Calculated properties

Crystal  Space group  Case  Method  Remark  Binding energy to the dislocation (positive if they attract, Fermi level 0.28 eV above the valence band) [eV]  Binding energy to the dislocation (positive if they attract, Fermi level 1.72 eV above the valence band) [eV]
SiC  F-43m  N on C's site at the perfect screw dislocation, Burgers vector 1/2⟨110⟩, line along ⟨110⟩, core structure: glide set, reconstructed with a double period, one defect per 12.3 Å of line  DFT (r2SCAN)  this method missed its lab check in Si; for the charge and state that HSE06 prefers  0.36  1.28